Within r²SCAN, Ca₆MgIn in I4/mmm, tetragonal is found to have an In quadrupolar coupling magnitude of 48.9 MHz and a maximum indium nuclear quadrupole resonance (NQR) frequency of 8.16 MHz.